Calculated properties

We ran DFT-PBEsol on random vacancies on the Si sublattice of NiSi2 [Fm-3m] (4% of Si sites, equivalent to 2.9 per 100 total lattice sites) and found that its shortest distance from Ni to the nearest Ni is 3.63 Å, its shortest distance from Ni to the nearest Si is 2.24 Å and its shortest distance from Si to the nearest Si is 2.62 Å.